Simulation summary

Compound	Symmetry	Method	Remark	Direct optical absorption onset E_onset at 1 μm⁻¹ [eV]	Calculated absorption onset relative to the band gap [eV]	Direct optical absorption onset E_onset at 10 μm⁻¹ [eV]	Linear absorption coefficient (direct transitions, 589 nm) [per μm]	Ideal PCE at 0.5 μm absorber thickness (direct transitions only) [%]
C20H20O6	P-1	r2SCAN+rVV10 shifted to the HSE06 gap	-	4.64	0.04	4.83	0.00	0.0
LuNiF6	C2/m	r2SCAN+U shifted to the HSE06 gap	-	3.05	0.28	3.27	0.00	3.7
YAlO2S	P4mm	r2SCAN shifted to the HSE06 gap	-	5.21	0.54	5.59	0.00	0.0
CsRbBeF4	P21/m	r2SCAN shifted to the HSE06 gap	-	9.17	0.46	10.06	0.00	0.0
K3PO3S	P21/m	r2SCAN shifted to the HSE06 gap	-	5.53	0.29	6.45	0.00	0.0
Y2W2O9	P-1	r2SCAN shifted to the HSE06 gap	-	4.69	0.21	5.14	0.00	0.0
RbCdPuBr6	P-31c	r2SCAN+rVV10 shifted to the HSE06 gap	-	5.14	1.70	5.35	0.00	0.2
Ca4ZrTi3Si4O20	P-1	r2SCAN shifted to the HSE06 gap	-	4.75	0.09	4.94	0.00	0.0
Na2PdSnF8	P-1	r2SCAN shifted to the HSE06 gap	-	3.71	0.08	6.96	0.00	0.5
Ag2SeO3	P21/c	r2SCAN shifted to the HSE06 gap	-	3.99	0.63	4.41	0.00	0.2
K3InSe3	C2/m	r2SCAN+rVV10 shifted to the HSE06 gap	-	3.06	0.14	3.70	0.00	3.8
RbInI4	R3c	r2SCAN+rVV10 shifted to the HSE06 gap	-	3.48	0.01	3.70	0.00	1.3
SmSbO4	P21/c	r2SCAN shifted to the HSE06 gap	4f levels left out	4.48	0.23	5.26	0.00	0.0
C5H5O4Cl	P-1	r2SCAN+rVV10 shifted to the HSE06 gap	-	4.73	0.04	4.73	0.00	0.0
CsRbKH3	P21/m	r2SCAN+rVV10 shifted to the HSE06 gap	-	3.85	0.04	4.51	0.00	0.2
Rb2HgCl4	P21/m	r2SCAN+rVV10 shifted to the HSE06 gap	-	4.12	0.03	4.62	0.00	0.0
C17H16ClCuN3O2	P21	r2SCAN+rVV10 shifted to the HSE06 gap	-	2.95	0.01	4.54	0.00	2.1
CaFeP2O7	P-1	r2SCAN+U shifted to the HSE06 gap	-	5.09	0.89	6.94	0.00	0.0
Li2AlO(BO3)	P21/c	r2SCAN shifted to the HSE06 gap	-	7.50	0.65	8.35	0.00	0.0
RbLi3(NO3)4	R32	r2SCAN shifted to the HSE06 gap	-	5.38	0.65	6.32	0.00	0.0
Ba2FeInO5	Imma	r2SCAN+U shifted to the HSE06 gap	-	3.89	0.77	4.16	0.00	0.3
Cs2Rb3IO6	C2/m	r2SCAN shifted to the HSE06 gap	-	4.23	0.85	5.06	0.00	0.1
BaTm2NiO5	Pnma	r2SCAN+U shifted to the HSE06 gap	4f levels left out	4.06	0.66	4.98	0.00	0.2
caesium hexafluoroaluminate	R-3	r2SCAN shifted to the HSE06 gap	-	9.02	0.45	9.68	0.00	0.0
Li2Ba6Pb3(P4O13)2(P2O7)2	P-1	r2SCAN shifted to the HSE06 gap + SOC	-	5.09	0.07	5.50	0.00	0.0
AlTiTaO6	P-31c	r2SCAN shifted to the HSE06 gap	-	4.31	0.33	4.50	0.00	0.0
Li2Fe(CO3)(PO4)	P-1	r2SCAN+U shifted to the HSE06 gap	-	4.15	0.48	4.66	0.00	0.2
SrCaCl2F2	P4/nmm	r2SCAN shifted to the HSE06 gap	-	7.72	0.77	8.22	0.00	0.0
KNF5	C2/m	r2SCAN+rVV10 shifted to the HSE06 gap	-	4.46	0.06	4.68	0.00	0.0
C4H7LiO2	P21/c	r2SCAN+rVV10 shifted to the HSE06 gap	-	7.09	0.10	7.40	0.00	0.0
KSn2Br5	I4/mcm	r2SCAN+rVV10 shifted to the HSE06 gap	-	3.24	0.27	3.41	0.00	2.4
CsCuO2	Cmcm	r2SCAN shifted to the HSE06 gap	-	3.43	0.41	4.29	0.00	1.2